First-principles data

We ran the study of doping limits (r2SCAN, against HSE06's band edges) on Ag₂CdZn₃Ga₂S₈ [P1, triclinic] and found that its n-type doping limit below the conduction band minimum is 0.73 eV, its VBM-referenced Fermi energy at the hole-doping limit is 0.68 eV and its higher of the two doping limits, each measured into the gap from its band edge is 0.73 eV.
When C₆O₂N₄F₆ [P2₁/c, monoclinic] is calculated with the study of doping limits (r2SCAN+rVV10, against HSE06's band edges), the n-type doping limit below the conduction band minimum is 1.85 eV and the VBM-referenced Fermi energy at the hole-doping limit is 1.19 eV.
We ran the study of doping limits (r2SCAN+rVV10, against HSE06's band edges) on ordered Mg₀.₅Cd₀.₅Te [P4̄m2, tetragonal] and found that its n-type doping limit below the conduction band minimum is 0.04 eV, its VBM-referenced Fermi energy at the hole-doping limit is 0.12 eV and its higher of the two doping limits, each measured into the gap from its band edge is 0.12 eV.
We ran the study of doping limits (r2SCAN+rVV10, against HSE06's band edges) on SrB2S4 [P21/c] and found that its n-type doping limit below the conduction band minimum is 1.53 eV and its VBM-referenced Fermi energy at the hole-doping limit is -0.01 eV.
We ran the study of doping limits (r2SCAN+rVV10, against HSE06's band edges) on BeB₂C₂ [Pmmn, orthorhombic] and found that its n-type doping limit below the conduction band minimum is -1.52 eV, its VBM-referenced Fermi energy at the hole-doping limit is 0.44 eV and its higher of the two doping limits, each measured into the gap from its band edge is 0.44 eV.
We ran the study of doping limits (r2SCAN+rVV10, against HSE06's band edges) on Ag2ZnSnTe3S [Cm] and found that its n-type doping limit below the conduction band minimum is 0.05 eV.
We ran the study of doping limits (r2SCAN+rVV10, against HSE06's band edges) on Ga₂Te₂S [Imm2, orthorhombic] and found that its n-type doping limit below the conduction band minimum is 0.209 eV and its VBM-referenced Fermi energy at the hole-doping limit is 0.40 eV.
We ran the study of doping limits (r2SCAN, against HSE06's band edges) on Ba₃(AsO₄)₂ [R3̄m, rhombohedral] and found that its n-type doping limit below the conduction band minimum is 1.42 eV.
We ran the study of doping limits (r2SCAN, against HSE06's band edges) on cation-ordered rock-salt Li₃NbO₄ and found that its n-type doping limit below the conduction band minimum is 0.12 eV and its VBM-referenced Fermi energy at the hole-doping limit is 1.36 eV.
When Sn₅O₂(PO₄)₂ [P1̄, triclinic] is calculated with the study of doping limits (r2SCAN, against HSE06's band edges), the n-type doping limit below the conduction band minimum is 0.76 eV.
When ordered Cd₀.₇₅Zn₀.₂₅S [P4̄3m, cubic] is calculated with the study of doping limits (r2SCAN, against HSE06's band edges), the n-type doping limit below the conduction band minimum is -0.714 eV and the VBM-referenced Fermi energy at the hole-doping limit is 0.04 eV.
We ran the study of doping limits (r2SCAN, against HSE06's band edges) on BeO [F-43m] and found that its n-type doping limit below the conduction band minimum is 1.48 eV, its VBM-referenced Fermi energy at the hole-doping limit is 0.63 eV and its lesser of the p-type doping limit above EV and the n-type doping limit below EC is 0.63 eV.
We ran the study of doping limits (r2SCAN, against HSE06's band edges) on LiCuIn₂Te₄ [I4̄, tetragonal] and found that its n-type doping limit below the conduction band minimum is 0.389 eV and its VBM-referenced Fermi energy at the hole-doping limit is 0.12 eV.
We ran the study of doping limits (r2SCAN+rVV10, against HSE06's band edges) on RbTbS₂ [R3̄m, rhombohedral] and found that its n-type doping limit below the conduction band minimum is -0.90 eV, its VBM-referenced Fermi energy at the hole-doping limit is -0.04 eV and its higher of the two doping limits, each measured into the gap from its band edge is -0.04 eV.
We ran the study of doping limits (r2SCAN, against HSE06's band edges) on LiZnSb [P6₃mc, hexagonal] and found that its n-type doping limit below the conduction band minimum is 0.83 eV and its VBM-referenced Fermi energy at the hole-doping limit is -0.98 eV.
When BaCuScTe₃ [Cmcm, orthorhombic] is calculated with the study of doping limits (r2SCAN+rVV10, against HSE06's band edges), the n-type doping limit below the conduction band minimum is 0.324 eV and the VBM-referenced Fermi energy at the hole-doping limit is -0.55 eV.
We ran the study of doping limits (r2SCAN+rVV10, against HSE06's band edges) on MgGeAs₂ [I4̄2d, tetragonal] and found that its n-type doping limit below the conduction band minimum is 0.17 eV, its VBM-referenced Fermi energy at the hole-doping limit is 0.14 eV and its lesser of the p-type doping limit above EV and the n-type doping limit below EC is 0.14 eV.
When MgZnSi2P4 [I-4] is calculated with the study of doping limits (r2SCAN, against HSE06's band edges), the n-type doping limit below the conduction band minimum is -0.154 eV and the VBM-referenced Fermi energy at the hole-doping limit is 0.51 eV.
We ran the study of doping limits (r2SCAN, against HSE06's band edges) on CdGaSbTe [R3m] and found that its n-type doping limit below the conduction band minimum is -0.497 eV and its VBM-referenced Fermi energy at the hole-doping limit is -0.06 eV.
We ran the study of doping limits (r2SCAN+rVV10, against HSE06's band edges) on Mg₃Al₂Se₆ [R3, rhombohedral] and found that its n-type doping limit below the conduction band minimum is 0.85 eV and its VBM-referenced Fermi energy at the hole-doping limit is 0.92 eV.
When Al₄(P₂S₆)₃ [C2, monoclinic] is calculated with the study of doping limits (r2SCAN+rVV10, against HSE06's band edges), the n-type doping limit below the conduction band minimum is 1.15 eV and the VBM-referenced Fermi energy at the hole-doping limit is 0.48 eV.
When Li₂CaGeO₄ [I4̄2m, tetragonal] is calculated with the study of doping limits (r2SCAN, against HSE06's band edges), the n-type doping limit below the conduction band minimum is 1.30 eV.
We ran the study of doping limits (r2SCAN+rVV10, against HSE06's band edges) on CdSb₄Se₇ [P3̄m1, trigonal] and found that its n-type doping limit below the conduction band minimum is 0.16 eV, its VBM-referenced Fermi energy at the hole-doping limit is 0.02 eV and its lesser of the p-type doping limit above EV and the n-type doping limit below EC is 0.02 eV.
When Ga₄SnSb₂Te [I4̄2m, tetragonal] is calculated with the study of doping limits (r2SCAN, against HSE06's band edges), the n-type doping limit below the conduction band minimum is 0.36 eV, the VBM-referenced Fermi energy at the hole-doping limit is 0.10 eV and the lesser of the p-type doping limit above EV and the n-type doping limit below EC is 0.10 eV.